compound, system, theory, remark, quadrupole coupling C_Q of ⁷¹Ga [MHz], field-gradient asymmetry η
amorphous In-Ga-Zn oxide (In:Ga:Zn = 10:1:1), "Ga atom (bonded to 5 O; 3.50 Å from the defect) at interstitial H (charge -1; as H on metal; nearest metals Zn at 1.8 Å, In at 2.0 Å, In at 2.1 Å, Zn at 3.2 Å and In at 3.3 Å)", r2SCAN, such values missed their lab check; a learned potential made the glass; usually not the lowest form at this charge, 21.5, 0.24